| Formula | Space group | Case | Theory | Remark | Result |
|---|---|---|---|---|---|
| Gd-doped wurtzite Al0.67Sc0.33N with Gd on 16.7% of cation sites | - | stress-free, one quasi-random Al24Sc16Gd8N48 cell, uniform polarization reversal through the layered hexagonal structure | DFT (LDA) | not checked against measurements | switching barrier 75.7 meV per formula unit; energy of the reversed state relative to the start, with the dopants left in place 0.2 meV per formula unit |
| interstitial H near the interface of monoclinic HfO2(001) on amorphous SiO2 | - | 6.3 Å into the amorphous SiO2 from interface 1, bonded to 1 O at charge +1, bonded to 1 Si at charge -1 | TASK | one site in one model; its depth differs with its charge; the same calculation in HSE06 missed its lab check | effective correlation energy U (charge 0) -1.39 eV |
| the reaction SiCl2N(CH3)2* → SiClN(CH3)2* + Cl* on Si-terminated ZrSi2(021) (axes c < a < b) | - | - | harmonic transition-state theory on RPBE//rev-vdW-DF2 | the barrier may be too low, as DFT didn't follow the whole path | log10 of the forward rate constant in s⁻¹ (200 °C) 4.5; log10 of the forward rate constant in s⁻¹ (300 °C) 5.7; log10 of the forward rate constant in s⁻¹ (400 °C) 6.6; log10 of the backward rate constant in s⁻¹ (300 °C, per site at unit coverages) 3.4 |
| Al(C2H5)Cl2* on Al/Rh-terminated RhAl(110) | - | - | RPBE//rev-vdW-DF2 | the same calculation in rev-vdW-DF2 missed its lab check | adsorption energy (negative if bound) -0.75 eV; formation energy (against Al(s), CH4(g), HCl(g) and H2(g)) -1.24 eV |
| I-atom loss on electron ionization of gaseous GeHI2 (products: GeHI⁺ + I + 2 e⁻) | - | - | ωB97M-V//ωB97X-D3(BJ) | not checked against measurements | thermochemical threshold energy at 0 K 10.24 eV |
| (0001) slab in vacuum with 6 cation layers cleaved from bulk wurtzite AlN (space group P6_3mc) | - | bare | r2SCAN+rVV10 | not checked against measurements; it may have no barrier to the lower form; only metastable | mean bond length of N bound to 3 cations (at the polarization's negative face) 1.82 Å; mean Bader charge of N bound to 3 cations (at the polarization's negative face) -2.05 e |
| CrB-type ScSi | - | r2SCAN structure, axes c < a < b | r2SCAN + Boltzmann transport with a constant mean free path | this method missed its lab check; so anisotropic that a polycrystal's value can lie far from the mean | ordinary weak-field Hall coefficient at 295 K (negative if electron-like) (field along a) 0.115 ×10⁻¹⁰ m³/C; ordinary weak-field Hall coefficient at 295 K (negative if electron-like) (field along b) 0.178 ×10⁻¹⁰ m³/C; ordinary weak-field Hall coefficient at 295 K (negative if electron-like) (field along c) 3.74 ×10⁻¹⁰ m³/C; ordinary weak-field Hall coefficient at 295 K (negative if electron-like) (averaged over directions) 1.34 ×10⁻¹⁰ m³/C |
| a 2-atom Mo cluster on Ir(111) | - | lowest form found, unreacted with the surface | DFT-PBEsol | the same calculation in r2SCAN+rVV10 missed its lab check | binding energy per atom against isolated adatoms (positive if bound) -0.02 eV; energy to detach one atom as an isolated adatom -0.04 eV; energy per atom relative to the bulk metal 1.30 eV; binding energy per atom against free atoms (positive if bound) 5.82 eV |
| Cl-substituted β-Si3N4(10-10) (0.8 N nm⁻² removed from the bare surface, 3 Cl added per N removed) | - | 1.32 nm² cell | r2SCAN+rVV10 | a rebuilt layer, which a real surface needn't reach; from a provisional projection | mean Cl-Si ICOHP (added Cl bonded to 1 Si) -7.89 eV; mean Cl-Si bond order ICOBI (added Cl bonded to 1 Si) 0.90 |
| W(PF3)2⁺ + PF3 dissociation channel of isolated W(PF3)3⁺ | - | - | ωB97M-V//ωB97X-D3(BJ) | not checked against measurements; far from the other functionals; a ground state's spin is unsure | dissociation energy at 0 K 1.76 eV |
| amorphous Hf2Si2O5N2 | - | reaction Si-O + H2O → Si-OH + H-O of one molecule with one Si-O bond, at one 1.7 Å bond picked as typical, with the attacked Si bonded to 3 O and 1 N, and the leaving O to 2 Si and 1 Hf at angles of 121° and 127° to the bond | r2SCAN+rVV10 | this method missed its lab check on reaction energies; a learned potential made the glass; other bonds change too; the search is unsure in glasses with a metal | reaction energy (from the free gas and the empty glass, negative if favourable) 0.53 eV |
| ZrCl4 on a Ge(100)-(2×1) slab whose dimer atoms each carry one Cl | - | coverage 0.78 per nm², intact | r2SCAN+rVV10 | - | deformation energy of the surface 0.23 eV; deformation energy of the adsorbate 0.35 eV; interaction energy of the deformed adsorbate and surface -1.03 eV; nonlocal dispersion term of the adsorption energy -0.50 eV; zero-point energy change on adsorption 0.02 eV; highest harmonic wavenumber of the adsorbate 401 cm-1 |
| InGaZnO4 with an amorphous structure | - | O atom (neighbours Zn at 1.85 Å (which has 3 O), Zn at 1.97 Å (5 O), In at 2.09 Å (5 O); 2.97 Å from the defect) at an O vacancy (charge +2; the missing O was bonded to 2 In, 1 Ga and 1 Zn; nearest metals Zn at 2.5 Å, In at 2.5 Å, Ga at 2.7 Å, In at 2.8 Å and Zn at 3.1 Å), 1 eV broadening, energy scale calibrated to ZnO's measured peak | r2SCAN with half a core hole | not checked against measurements; a learned potential made the glass | peak cross-section of the O K-edge absorption (1st of 3 peaks) 1.12 Mb; peak cross-section of the O K-edge absorption (2nd of 3 peaks) 0.66 Mb; peak cross-section of the O K-edge absorption (3rd of 3 peaks) 0.58 Mb |
| rutile (TiO2) | - | Ti vacancy, charge 0, spin 1, about C1 symmetry, nucleus: O with 3 Ti at 1.93 to 2.05 Å, 2.65 Å from the atom with the most spin | PBEsol on HSE06 geometries | the state is in doubt | isotropic ¹⁷O hyperfine coupling a -2.41 MHz; axial ¹⁷O hyperfine coupling b (A∥ = a + 2b) -2.59 MHz; quadrupole coupling eQVzz/h of ¹⁷O 1.22 MHz; net spin on the atom (in its Voronoi cell) 0.029 electrons |
| an interstitial O2 molecule in amorphous In-Ga-Zn oxide (In:Ga:Zn = 4:2:3) | - | at a site beside a void where it rests at charge -1 as a superoxide ion, with O bonded to Zn at 2.10 Å, Zn at 2.17 Å, and O bonded to Zn at 2.05 Å, Zn at 2.48 Å, Fermi level at the conduction band minimum, against O2 gas | HISS | a learned potential made the glass; not checked against measurements, and a related check on crystals missed; without dispersion; one site in one model; includes a lasting rearrangement of the glass | formation energy (charge -1) 0.20 eV |
| bixbyite In2O3 | No. 206 | substitutional Cr impurity at the In site, in its lowest form at each charge | DFT-HSE06 | the supercell may bias an open shell's anisotropy; not checked against measurements | transition level above the valence band top at a hydrostatic volume change of -1.5% (+2/+1) 0.542 eV; transition level above the valence band top at a hydrostatic volume change of +1.5% (+2/+1) 0.659 eV; transition level above the valence band top at -2% biaxial strain in the (001) plane in the most favourable orientation (+2/+1) 0.517 eV; transition level above the valence band top at +2% biaxial strain in the (001) plane in the most favourable orientation (+2/+1) 0.709 eV; transition level above the valence band top at -1% strain under uniaxial stress along [110] in the most favourable orientation (+2/+1) 0.586 eV; transition level above the valence band top at +1% strain under uniaxial stress along [110] in the most favourable orientation (+2/+1) 0.627 eV |